DFT results

amorphous InGaZnO4 (cooled at 3 K/ps), O atom (bonded to 4 In; 3.68 Å from the defect) at interstitial H (charge -1; as H on metal; nearest metals Zn at 1.6 Å, Zn at 1.7 Å, Ga at 2.7 Å, In at 2.9 Å and In at 3.3 Å)
functional: HSE06 on r2SCAN geometries
remark: such values missed their lab check; a learned potential made the glass; usually not the lowest form at this charge
¹⁷O NMR quadrupolar coupling parameter C_Q: 3.10 MHz